Simulation summary

BEEF-vdW on rescaled rev-vdW-DF2 geometries predicts that an atomic F adlayer on the Al-terminated Al₃Ti(110) surface (5.7 fluorine atoms per square nanometer) (remark: the same calculation in rev-vdW-DF2 missed its lab check on pure metals) has an average adsorption energy per F atom relative to HF(g) − ½ H₂(g), negative if exothermic of -1.57 eV.
rev-vdW-DF2 predicts that a layer of atomic F on the ferromagnetic Ni(111) surface (10.5 fluorine atoms per square nanometer) (remark: this method missed its lab check on pure metals) has an average adsorption energy per F atom relative to HF(g) − ½ H₂(g), negative if exothermic of -0.12 eV.
rev-vdW-DF2 predicts that a layer of atomically adsorbed F on the RuAl(110) face terminated by both Al and Ru (10.5 fluorine atoms per square nanometer) (remark: this method missed its lab check on pure metals; metastable, as a structure with a displaced host atom lies over 1 eV lower) has an average adsorption energy per F atom relative to HF(g) − ½ H₂(g), negative if exothermic of -0.94 eV.
RPBE on rescaled rev-vdW-DF2 geometries gives an atomic F adlayer on the Si-terminated Mo₃Si(110) surface (10.3 fluorine atoms per square nanometer) (remark: the same calculation in rev-vdW-DF2 missed its lab check on pure metals; metastable, as a structure with another adatom moved lies lower) an average adsorption energy per F atom relative to HF(g) − ½ H₂(g), negative if exothermic of -0.73 eV.